YGaCl in P-3m1 by r2SCAN+rVV10 => shortest Ga–Ga bond length 2.43 Å, dNN(Y–Cl) 2.81 Å
C18H16N2PtS2 in No. 9 by r2SCAN+rVV10 => dNN(H–C) 1.08 Å, dNN(N–C) 1.32 Å, shortest C–C bond length 1.36 Å, dNN(C–S) 1.72 Å, dNN(Pt–C) 1.99 Å
CsRb2PbBr5 in Immm by r2SCAN+rVV10 => dNN(Pb–Br) 2.86 Å, dNN(Rb–Br) 3.35 Å, dNN(Cs–Br) 4.01 Å
K2CrPu3O12 in No. 12 by r2SCAN => dNN(Pu–O) 1.90 Å, dNN(Cr–O) 1.91 Å, dNN(K–O) 2.82 Å
BaCu4Al2 in I4/mcm by r2SCAN => shortest Cu–Cu bond length 2.43 Å, dNN(Cu–Al) 2.55 Å, dNN(Ba–Cu) 3.17 Å
KFeUSe3 in No. 63 by r2SCAN+rVV10 => dNN(Fe–Se) 2.45 Å, dNN(U–Se) 2.85 Å, dNN(K–Se) 3.25 Å
Ta3InC in Cmcm by r2SCAN => dNN(Ta–C) 2.11 Å, dNN(Ta–In) 2.84 Å
Na3Y2AcTe6 in No. 12 by r2SCAN+rVV10 => dNN(Y–Te) 3.10 Å, dNN(Na–Te) 3.13 Å, dNN(Ac–Te) 3.28 Å
LaYIr2P2O2 in P4mm by r2SCAN => dNN(Y–O) 2.25 Å, dNN(Ir–P) 2.36 Å, dNN(La–O) 2.36 Å
HfCuSi2 in No. 129 by r2SCAN => dNN(Cu–Si) 2.39 Å, shortest Si–Si bond length 2.59 Å, dNN(Hf–Si) 2.73 Å
CaRhAuGa2 in No. 129 by r2SCAN => dNN(Rh–Ga) 2.40 Å, dNN(Au–Ga) 2.62 Å, dNN(Ca–Ga) 3.29 Å
Ta4BTe8 in Pbam by r2SCAN+rVV10 => dNN(Ta–B) 2.21 Å, dNN(Ta–Te) 2.74 Å, shortest Te–Te bond length 2.79 Å
Zr6MnSn2 in No. 189 by r2SCAN => dNN(Zr–Mn) 2.67 Å, dNN(Zr–Sn) 3.02 Å
MgHf2Sn in No. 123 by r2SCAN => shortest Hf–Hf bond length 3.06 Å, dNN(Mg–Sn) 3.06 Å
Ra2NiF6 in No. 139 by r2SCAN+U => dNN(Ni–F) 1.94 Å, dNN(Ra–F) 2.68 Å
KNaS3 in No. 36 by r2SCAN+rVV10 => shortest S–S bond length 2.09 Å, dNN(Na–S) 2.84 Å, dNN(K–S) 3.20 Å
NaMg2InF8 in Cmmm by r2SCAN => dNN(Mg–F) 1.97 Å, dNN(In–F) 2.06 Å, dNN(Na–F) 2.18 Å
Fr3InP2 in No. 72 by r2SCAN+rVV10 => dNN(In–P) 2.66 Å, dNN(Fr–P) 3.53 Å, shortest Fr–Fr bond length 3.57 Å
Sc3ZrSn2C2 in No. 156 by r2SCAN => dNN(Sc–C) 2.29 Å, dNN(Zr–C) 2.29 Å, dNN(Zr–Sn) 3.12 Å, dNN(Sc–Sn) 3.13 Å
La7Sn3 in No. 12 by r2SCAN => dNN(La–Sn) 3.33 Å, shortest La–La bond length 3.36 Å
melilite Sr2CoGe2O7 by r2SCAN+U => dNN(Ge–O) 1.72 Å, dNN(Co–O) 1.96 Å, dNN(Sr–O) 2.57 Å
ScZr6Zn in No. 38 by r2SCAN => dNN(Zr–Zn) 2.94 Å, shortest Zr–Zr bond length 2.98 Å, dNN(Sc–Zr) 3.05 Å
RbInIBr in No. 123 by r2SCAN+rVV10 => dNN(In–I) 3.42 Å, dNN(Rb–Br) 3.42 Å
YPt4Ga in No. 63 by r2SCAN => dNN(Pt–Ga) 2.42 Å, shortest Pt–Pt bond length 2.76 Å, dNN(Y–Pt) 2.80 Å
ordered Ba0.5Sr0.5RhGe in No. 99 by r2SCAN+rVV10 => dNN(Rh–Ge) 2.45 Å, dNN(Sr–Ge) 3.22 Å, dNN(Ba–Ge) 3.36 Å
Ti8MnSi2 in No. 71 by r2SCAN => dNN(Ti–Mn) 2.35 Å, dNN(Ti–Si) 2.71 Å, shortest Ti–Ti bond length 2.77 Å
LaMg2PtGa in No. 107 by r2SCAN => dNN(Pt–Ga) 2.55 Å, dNN(Mg–Pt) 2.74 Å, dNN(La–Pt) 3.25 Å
CaSc in P4/nmm by r2SCAN => shortest Sc–Sc bond length 3.13 Å, dNN(Ca–Sc) 3.57 Å
SmPuN2Br in P21/m by r2SCAN => dNN(Pu–N) 2.13 Å, dNN(Sm–N) 2.32 Å, dNN(Sm–Br) 3.15 Å
CeBr2Cl in P21/m by r2SCAN+U => dNN(Ce–Cl) 2.92 Å, dNN(Ce–Br) 3.07 Å
La4BiTeSe2 in No. 10 by r2SCAN+rVV10 => dNN(La–Se) 3.06 Å, dNN(La–Bi) 3.25 Å, dNN(La–Te) 3.26 Å
Bi6WO12 in R-3 by r2SCAN => dNN(W–O) 1.93 Å, dNN(Bi–O) 2.16 Å